Calculated properties

We ran r2SCAN on MgNiGe3 (Cmmm) and found that its mean Bader basin volume (Mg) is 6.8 Å³, its mean Bader basin volume (Ni) is 15.9 Å³ and its mean Bader basin volume (Ge) is 21.2 Å³.
When Na₂PuSbSe₄ (P2/m) is calculated with r2SCAN+rVV10, the mean Bader basin volume (Na) is 9.6 Å³, the mean Bader basin volume (Pu) is 21.5 Å³, the mean Bader basin volume (Sb) is 22.1 Å³ and the mean Bader basin volume (Se) is 36.1 Å³.
When Mn₃Fe₂O₈ (Pmn2₁) is calculated with r2SCAN+U, the mean Bader basin volume (Mn) is 7.2 Å³, the mean Bader basin volume (Fe) is 8.9 Å³ and the mean Bader basin volume (O) is 12.0 Å³.
We ran r2SCAN on Mg2PtAu (P4/mmm) and found that its mean Bader basin volume (Mg) is 5.3 Å³, its mean Bader basin volume (Pt) is 28.2 Å³ and its mean Bader basin volume (Au) is 26.9 Å³.
We ran r2SCAN on Nd₃GaO₆ (Cmc2₁) and found that its mean Bader basin volume (Nd) is 16.7 Å³, its mean Bader basin volume (Ga) is 9.5 Å³ and its mean Bader basin volume (O) is 15.0 Å³.
When YFe (R-3m) is calculated with r2SCAN+rVV10, the mean Bader basin volume (Y) is 22.7 Å³ and the mean Bader basin volume (Fe) is 23.4 Å³.
We ran r2SCAN+rVV10 on SiBiP (P3m1) and found that its mean Bader basin volume (Si) is 12.5 Å³, its mean Bader basin volume (Bi) is 33.5 Å³ and its mean Bader basin volume (P) is 28.3 Å³.
When La₃Ir₄Zn₄ (Immm) is calculated with r2SCAN, the mean Bader basin volume (La) is 20.2 Å³, the mean Bader basin volume (Ir) is 25.0 Å³ and the mean Bader basin volume (Zn) is 14.1 Å³.
When MoCoNi₄ (C2/m) is calculated with r2SCAN, the mean Bader basin volume (Mo) is 12.9 Å³, the mean Bader basin volume (Co) is 10.7 Å³ and the mean Bader basin volume (Ni) is 11.0 Å³.
When AgIn₄SnSe₈ (R3m) is calculated with r2SCAN+rVV10, the mean Bader basin volume (Ag) is 24.0 Å³, the mean Bader basin volume (In) is 18.5 Å³, the mean Bader basin volume (Sn) is 19.0 Å³ and the mean Bader basin volume (Se) is 31.8 Å³.
We ran r2SCAN on Sc₄Mg₃Ru (P4/mmm) and found that its mean Bader basin volume (Sc) is 16.2 Å³, its mean Bader basin volume (Mg) is 25.6 Å³ and its mean Bader basin volume (Ru) is 32.7 Å³.
When BiScO3 (R3m) is calculated with r2SCAN, the mean Bader basin volume (Bi) is 21.3 Å³, the mean Bader basin volume (Sc) is 8.4 Å³ and the mean Bader basin volume (O) is 14.5 Å³.